Al2Te3 in Imm2, #44
functional: r²SCAN
Hill shear modulus: 16.78 GPa
polycrystalline Young's modulus (Hill): 41.33 GPa
polycrystalline Poisson's ratio ν (Hill average): 0.232
longitudinal wave speed cL in a polycrystal: 3.293 km s⁻¹
speed of sound (shear waves, polycrystal): 1.945 km s⁻¹

V5CoSi2 in P-4m2, #115
functional: PET-OMat-S (machine-learned potential)
Hill shear modulus: 96.78 GPa
polycrystalline Young's modulus (Hill): 248.2 GPa
C11: 318.3 GPa
C12: 135.6 GPa
C13: 103.1 GPa
C33: 390.5 GPa

LaAgOSe in P4/nmm, #129
functional: SevenNet-l3i5 (machine-learned potential)
Hill shear modulus: 26.73 GPa
polycrystalline Young's modulus (Hill): 70.69 GPa
C11: 125.8 GPa
C12: 55.12 GPa
C13: 45.92 GPa
C33: 75.20 GPa

Cs2Mg2Zn6As3P3 in Fmm2, Fmm2 order with 57% unlike pairs
functional: PET-OMat-S (machine-learned potential)
Hill shear modulus: 18.57 GPa
polycrystalline Young's modulus (Hill): 46.55 GPa
total energy minus that of the C2 configuration in which 73% of pairs are unlike: -7.682 meV per atom
polycrystalline Poisson's ratio ν (Hill average): 0.254
longitudinal wave speed cL in a polycrystal: 3.559 km s⁻¹
speed of sound (shear waves, polycrystal): 2.045 km s⁻¹

TaCo2 in I4/mmm, #139
functional: PET-OMat-S (machine-learned potential)
remark: doubtful: the cell is unstable against strain in DFT
Hill shear modulus: 63.19 GPa
polycrystalline Young's modulus (Hill): 171.9 GPa
polycrystalline Poisson's ratio ν (Hill average): 0.360
longitudinal wave speed cL in a polycrystal: 4.800 km s⁻¹
speed of sound (shear waves, polycrystal): 2.245 km s⁻¹
Debye temperature from elastic constants: 318.4 K

Lu3ScO6 in R-3
functional: SevenNet-0 (machine-learned potential)
Hill shear modulus: 68.08 GPa
polycrystalline Young's modulus (Hill): 178.1 GPa
C11: 261.2 GPa
C12: 98.29 GPa
C13: 116.8 GPa
C33: 209.2 GPa

Sc2In2SbTe3 in Imm2, #44
functional: PET-OMat-S (machine-learned potential)
Hill shear modulus: 17.49 GPa
polycrystalline Young's modulus (Hill): 45.92 GPa
polycrystalline Poisson's ratio ν (Hill average): 0.313
longitudinal wave speed cL in a polycrystal: 3.346 km s⁻¹
speed of sound (shear waves, polycrystal): 1.746 km s⁻¹
Debye temperature from elastic constants: 187.5 K

NaCd2InS4 in I-42m, #121, with the lattice vectors of AgCd2InS4
functional: PBEsol
Hill shear modulus: 10.11 GPa
polycrystalline Young's modulus (Hill): 28.74 GPa
C11: 67.51 GPa
C12: 58.40 GPa
C13: 57.13 GPa

Ru5Sn2Si in I4/mmm
functional: PET-OMat-S (machine-learned potential)
remark: doubtful: it relaxed to a cell whose proportions differ from the given one's by over 8%
Hill shear modulus: 60.72 GPa
polycrystalline Young's modulus (Hill): 165.5 GPa
frequency of the highest optical mode at Γ in the computed cell: 283.4 cm⁻¹
polycrystalline Poisson's ratio ν (Hill average): 0.362
longitudinal wave speed cL in a polycrystal: 5.177 km s⁻¹
speed of sound (shear waves, polycrystal): 2.405 km s⁻¹

FeV3P4 in Pm, #6
functional: PET-OMat-S (machine-learned potential)
Hill shear modulus: 109.1 GPa
polycrystalline Young's modulus (Hill): 266.8 GPa
polycrystalline Poisson's ratio ν (Hill average): 0.223
longitudinal wave speed cL in a polycrystal: 7.586 km s⁻¹
speed of sound (shear waves, polycrystal): 4.531 km s⁻¹
Debye temperature from elastic constants: 635.1 K

CoPt2Cu3 in Pmmm, #47
functional: PET-OMat-S (machine-learned potential)
Hill shear modulus: 69.85 GPa
polycrystalline Young's modulus (Hill): 185.1 GPa
polycrystalline Poisson's ratio ν (Hill average): 0.325
longitudinal wave speed cL in a polycrystal: 4.458 km s⁻¹
speed of sound (shear waves, polycrystal): 2.271 km s⁻¹
Debye temperature from elastic constants: 321.6 K

HfZr2Ni4Ge4 in Immm
functional: PET-OMat-S (machine-learned potential)
Hill shear modulus: 77.75 GPa
polycrystalline Young's modulus (Hill): 198.9 GPa
polycrystalline Poisson's ratio ν (Hill average): 0.279
longitudinal wave speed cL in a polycrystal: 5.363 km s⁻¹
speed of sound (shear waves, polycrystal): 2.969 km s⁻¹
Debye temperature from elastic constants: 397.8 K

MgTi3Ru4 in R-3m, on the lattice of MgTi3Fe4
functional: SevenNet-0 (machine-learned potential)
Hill shear modulus: 82.97 GPa
polycrystalline Young's modulus (Hill): 229.1 GPa
C11: 430.8 GPa
C12: 258.8 GPa
C13: 260.2 GPa
C33: 463.2 GPa

LaOs2Hg2C in P4/mmm, #123
functional: PET-OMAD-S (machine-learned potential)
Hill shear modulus: 79.82 GPa
polycrystalline Young's modulus (Hill): 207.6 GPa
C11: 343.1 GPa
C12: 122.8 GPa
C13: 106.2 GPa
C33: 233.7 GPa

Ta3W2Nb3 in Imm2, #44
functional: PET-OMat-S (machine-learned potential)
Hill shear modulus: 35.21 GPa
polycrystalline Young's modulus (Hill): 99.79 GPa
polycrystalline Poisson's ratio ν (Hill average): 0.417
longitudinal wave speed cL in a polycrystal: 4.209 km s⁻¹
speed of sound (shear waves, polycrystal): 1.587 km s⁻¹
Debye temperature from elastic constants: 205.9 K

SrNb2Se6 in P-31m
functional: SevenNet-l3i5+D3(BJ) (machine-learned potential)
Hill shear modulus: 7.91 GPa
polycrystalline Young's modulus (Hill): 22.35 GPa
C11: 64.91 GPa
C12: 46.55 GPa
C13: 31.84 GPa
C33: 46.54 GPa